DFT results

r²SCAN+rVV10 run on Ru(0001) with one hcp-bound O atom per four top-layer Ru atoms (2×2 periodicity), F atom (bonded to C; one of 3 alike) of intact adsorbed CF3, adsorbate coverage of 0.99 per nm² finished: length of the F–C bond = 1.37 Å, z − z(top heavy atom of the adsorbate-free surface) = 1.5 Å